Simulation summary

When tungsten atoms randomly occupying molybdenum lattice sites in Mo (molybdenum) (Im-3m) (c = 12.0/100 per lattice site) is calculated with DFT (PBEsol), the minimum W–W nearest-neighbor distance is 2.71 Å, the shortest W–Mo distance is 2.70 Å and the minimum Mo–Mo nearest-neighbor distance is 2.70 Å.